DFT results

[r²SCAN+rVV10, at 0 K, by one route] CdSnF4 (Aem2): spontaneous polarization P_s = 43.9 μC/cm²
[LDA, at 0 K, by one route] rhombohedral YNa3F6 (R3): spontaneous polarization P_s = 29.9 μC/cm²
[r²SCAN, at 0 K, by one route] WO3 (P6mm): spontaneous polarization P_s = 57.0 μC/cm²
[r²SCAN, at 0 K, by one route] tetragonal YCs2F5 (P4/mmm): spontaneous polarization P_s = 0.0 μC/cm²
[r²SCAN+rVV10, at 0 K, by one route] tetragonal NbLi2NaSe4 (I-42m): spontaneous polarization P_s = 0.0 μC/cm²
[rev-vdW-DF2, at 0 K, by one route] Cd(OH)2 (P21): spontaneous polarization P_s = 31.9 μC/cm²
[r²SCAN+rVV10, at 0 K, by one route] Na2Sn(OH)6 (R-3): spontaneous polarization P_s = 0.0 μC/cm²
[r²SCAN+rVV10, at 0 K, by one route] SbI3Br2Cl6 (P-1): spontaneous polarization P_s = 0.0 μC/cm²
[r²SCAN, at 0 K, by one route] Pb2DyNbO6 (R3): spontaneous polarization P_s = 67.5 μC/cm²
[PBEsol, at 0 K, by one route] rhombohedral NbScMg2O6 (R3): spontaneous polarization P_s = 86.9 μC/cm²
[r²SCAN+rVV10, at 0 K, by one route] orthorhombic CaBrCl (Pnma): spontaneous polarization P_s = 0.0 μC/cm²
[r²SCAN, at 0 K, by one route] double perovskite NbDySr2O6: spontaneous polarization P_s = 0.0 μC/cm²
[r²SCAN, at 0 K, by one route] orthorhombic YLi3F6 (Pmn2_1): spontaneous polarization P_s = 53.0 μC/cm²
[r²SCAN+rVV10, at 0 K, by one route] Cs2LiCl3 (Cmcm): spontaneous polarization P_s = 0.0 μC/cm²
[r²SCAN, at 0 K, by one route] monoclinic MoNaO3F (P2_1/m): spontaneous polarization P_s = 0.0 μC/cm²
[r²SCAN+rVV10, at 0 K, by one route] InO(OH) (Pmn21): spontaneous polarization P_s = 13.9 μC/cm²
[r²SCAN+rVV10, at 0 K, by one route] orthorhombic SbNS2Cl6 (Immm): spontaneous polarization P_s = 0.0 μC/cm²
[r²SCAN+rVV10, at 0 K, by one route] Ge7Sb2Se10 (R-3m): spontaneous polarization P_s = 0.0 μC/cm²
[optB88-vdW, at 0 K, by one route] GeBrCl (Pmn21): spontaneous polarization P_s = 13.4 μC/cm²
[r²SCAN+rVV10, at 0 K, by one route] trigonal PbGe5Te6 (P3m1): spontaneous polarization P_s = 61.9 μC/cm²
[r²SCAN, at 0 K, by one route] orthorhombic TaDyPb2O6 (Pnma): spontaneous polarization P_s = 0.0 μC/cm²
[r²SCAN, at 0 K, by one route] Sr3TiNb4O15 (P4bm): spontaneous polarization P_s = 33.1 μC/cm²
[r²SCAN+D4, at 0 K, by one route] tetragonal MoOCl4 (I4): spontaneous polarization P_s = 35.7 μC/cm²
[r²SCAN+D4, at 0 K, by one route] triclinic MoO3·H2O (P1): spontaneous polarization P_s = 34.6 μC/cm²